Compound, System, Functional, Remark, Relative energy vs. surface O [eV]
Cu(111) with subsurface interstitial O, "most favorable subsurface site in the 2.15–4.3 Å depth range for the most weakly adsorbed atom at a coverage of 5.9 O atoms per nm² (3 per supercell), the rest left on the surface", r²SCAN+rVV10 on rescaled rev-vdW-DF2 geometries, "the same calculation in rev-vdW-DF2 missed its lab check on pure metals; metastable, as a structure with another adatom moved lies lower", 1.62